First-principles data

bare Cu(111), pentakis(dimethylamido)tantalum adsorbed on a full inhibitor layer of butanethiol (bound by BuSH → C4H9S* + ½ H2; 6.1 per nm²), less one molecule per cell,, 1.48 nm² cell
functional: r2SCAN+rVV10
shortest distance from the molecule's Ta to an inhibitor's H: 3.33 Å
height of the precursor's Ta above the undisturbed layer's top heavy atom: 3.7 Å
net Bader charge of the adsorbed molecule: 0.01 e